a tunnelling model on r2SCAN (VASP, relaxed) predicts that B for Si in the film (site 9, with 6 Ti and 2 Si as neighbours) at a contact of amorphous Ti0.50Si0.50 on Si, sample 8 has a base-10 logarithm of the contact resistivity in Ω·cm² of -9.00.